formula, symmetry, theory, formation enthalpy [eV per atom], experiment
hexagonal GdPtSb, "P-62m, #189", PBE, -1.03, -
rhombohedral NiMnCr2O6, "R3, #146", r2SCAN, -2.08, -
tetragonal HfNbNi4Si4, "P4/mmm, #123", r2SCAN, -0.68, -
Na2CuAs, Cmcm, HSEsol, -0.44, -
orthorhombic LiLaS2, "Pnma, #62", r2SCAN, -2.16, -
monoclinic Ag2SnSe3, "Cc, #9", r2SCAN+rVV10, -0.27, -
orthorhombic MgSnAsP, "I212121, #24", r2SCAN+rVV10, -0.40, -
monoclinic Cs2Th2O5, "C2/m, #12", r2SCAN+rVV10, -3.17, -
cubic NaMo2F7, "Fm-3m, #225", r2SCAN+U, -2.49, -
cubic Ba2SbI, "Fm-3m, #225", HSEsol, -1.53, -
rhombohedral Ni3InAlSe2, "R-3m, #166", r2SCAN, -0.34, -
tetragonal EuIr3P, "I4mm, #107", r2SCAN, -0.69, -
BaMo2O7, I4/mmm, r2SCAN+rVV10, -2.34, -
monoclinic Mn3Al4Si3N10, "C2, #5", r2SCAN, -1.23, -
tetragonal CsLiCu2Se3, "P42/mmc, #131", r2SCAN, -0.74, -
CoS, F-43m, HSE06, -0.87, CoS (α): formation enthalpy = -19.8 kcal/mol (298 K)
rhombohedral ZnPtO3, "R-3, #148", r2SCAN, -1.01, -
KSbO3, Fd-3m, r2SCAN+rVV10, -1.83, -
rhombohedral LuGaO3, "R3c, #161", r2SCAN, -2.92, -
cubic LuRh2Sb, "Fm-3m, #225", r2SCAN, -0.78, -
D022 TaAl3, I4/mmm, r2SCAN, -0.37, "formation enthalpy = -26.1 kcal/mol, or -0.283 eV/atom (298 K)"
trigonal CaMn2Sb2, "P-3m1, #164", r2SCAN+rVV10, -0.62, -
rhombohedral Pd2InTe3, "R-3m, #166", r2SCAN, -0.36, -
CaAs2O6, P-31m, r2SCAN+rVV10, -2.00, -